Within PBEsol, the tantalum boride TaB₁₂ in #225 (remark: without LO-TO splitting) is found to have a top optical phonon of 1153 cm-1. L12 Ni₃Ge (on the lattice of Mn3Ge) was studied in LDA, where its density of states within about 0.2 eV of the Fermi level equals 0.604 states/eV per atom, its mean Fermi velocity equals 1.415 10⁵ m/s and its largest spin moment on one atom equals 0.000 μB. intermetallic WCr₄Al in #216 was studied in PBEsol (remark: without LO-TO splitting), where its top optical phonon equals 434 cm-1. Within r2SCAN, PbZrO₃ (lead(II) zirconate) in #55 (+3% biaxial strain in the (001) plane, other dimensions held) (remark: doubtful) is found to have a mean electron mass of 0.41 m_e. intermetallic W₄Ta₃ReSn₄ in #38 was studied in r2SCAN, where its density equals 13.82 g/cm³, its mean distance to the nearest neighbour equals 2.771 Å, its lattice constant a equals 4.590 Å, its lattice constant b equals 4.593 Å, its lattice constant c equals 22.10 Å and its mean distance from the Ta site to its 13 nearest neighbours equals 2.980 Å. Within rVV10, C₁₆H₂₄F₄CuN₂ in #5 is found to have a bulk modulus of 16 GPa. Within r2SCAN, Cu₂SiTe₃ in #8 (Cm order) is found to have an energy of formation of -0.04 eV/atom. CH8AsN3O4 in P21/c (at 2 GPa) was studied in HSE06+D3, where its longest distance from N to its first shell of neighbours equals 1.016 Å and its change in volume equals -7.975 %. Within rev-vdW-DF2, HCl (hydrogen chloride) in #62 (at 1.5 GPa) is found to have a shear modulus (Hill average) of 8.93 GPa, a Young's modulus (Hill average) of 22.41 GPa and a Poisson's ratio (Hill average) of 0.255. V3Ru4Zn in R-3m was studied in PBEsol (remark: without LO-TO splitting), where its top optical phonon equals 264 cm-1. Within AM05, Ti₄BC in #74 (at 16 GPa) is found to have a density of states within about 0.4 eV of the Fermi level of 0.673 states/eV per atom. Within mBEEF, the manganese zinc carbide Mn₂ZnC in #166 is found to have a density of states within about 0.2 eV of the Fermi level of 0.468 states/eV per atom, a mean Fermi velocity of 3.443 10⁵ m/s, a spin polarisation near the Fermi level of -35.04 % and a largest spin moment on one atom of 2.775 μB. Ti2W3Ni in C2 (at 8 GPa) was studied in HSE06, where its volume equals 14.8 Å³/atom. Within rVV10, C₆H₁₀N₂O₄ in #72 (remark: without LO-TO splitting) is found to have a top optical phonon of 3119 cm-1. Within PBEsol, layered perovskite K₂SrTa₂O₇ (-2% uniaxial strain along [110]) is found to have a hole mass (harmonic mean over directions) of 1.889 m_e, an energy relative to the unstrained cell of 3.758 meV/atom and a uniaxial stress, positive in tension of -4.220 GPa. Ag₂ZnSnSTe₃ in #8 (+2% biaxial strain in the (001) plane) was studied in PET-MAD-S 1.6+D3(BJ) (machine-learned potential), where its volume equals 29.4 Å³/atom. B19 TiAu martensite was studied in LDA+SOC, where its net moment equals 0.21 μB/atom. Within HSE06, the yttrium cobalt germanide YCoGe₂ in #63 is found to have an elastic Debye temperature of 345.7 K. intermetallic MgMnRhPt in #216 was studied in PBEsol, where its energy of formation equals -0.41 eV/atom. Al3Ni4 in I4/mmm was studied in r2SCAN, where its volume equals 11.9 Å³/atom. Within LDA, intermetallic Sc₃Ni₄Zn₂ in #12 is found to have a density of states within about 0.2 eV of the Fermi level of 0.577 states/eV per atom. Within GW (G₀W₀@r2SCAN), the cadmium lead oxide Cd₃Pb₅O₈ in #8 (on the lattice of Sr3Pb5O8) is found to have a theoretical smallest direct gap of 2.504 eV. Cr2CN in Ama2 was studied in LDA (remark: doubtful: it includes the strain energy of another functional's geometry), where its energy relative to the P-6m2 order equals 9.262 meV/atom. Ti₃Mo₃CN₂ in #157 was studied in PET-OMat-S (machine-learned potential), where its shear modulus (Hill average) equals 97.19 GPa, its Young's modulus (Hill average) equals 253.6 GPa, its elastic constant C11 equals 401.8 GPa, its elastic constant C12 equals 108.9 GPa, its elastic constant C13 equals 137.3 GPa and its elastic constant C33 equals 375.7 GPa.